Simulation summary

wurtzite gallium nitride, P on the N site paired with As on the N site, charge +1, spin 1/2, about C1 symmetry, nucleus: Ga with 3 N at 1.92 to 1.93 Å and 1 As at 2.29 Å, 2.29 Å from the atom with the most spin, the lower in isotropic coupling's size of 2 such / PBEsol on HSE06 geometries (remark: the isotropic part lacks core polarization) / isotropic ⁶⁹Ga hyperfine coupling a: -22.0 MHz / axial ⁶⁹Ga hyperfine coupling b (A∥ = a + 2b): -1.07 MHz
monoclinic gallium(III) oxide, Li on the Ga site, charge -1, spin 1/2, on the Ga site with 4 O at a mean 1.84 Å, about Cs symmetry, nucleus: Ga with 6 O at 1.93 to 2.12 Å, 4.7 Å from the atom with the most spin, mean of 2 alike / HSE06 (remark: the isotropic part lacks core polarization) / isotropic ⁶⁹Ga hyperfine coupling a: -3.01 MHz / axial ⁶⁹Ga hyperfine coupling b (A∥ = a + 2b): 0.33 MHz